[r2SCAN+rVV10] OH/H2O-terminated GaN(0001) (3:1, one adsorbate on each top Ga atom), Zn atom (in C2H5Zn; bonded to C, and to 3 O of the surface) of the adsorbed product of the step O-H* + ZnEt2 → O-ZnEt* + C2H6, adsorbed at a surface density of 0.95 × 10¹⁴ per cm² (remark: the slab has an unscreened polarization field; the surface is metastable, as it has a lower form; the product may have lower forms): bond distance R(Zn–C) = 1.95 angstrom, shortest adsorbate–surface Zn–O distance = 2.02 angstrom, largest Zn(adsorbate)–O(surface) bond distance = 2.10 angstrom, height above the topmost non-hydrogen atom of the adsorbate-free surface = 1.1 angstrom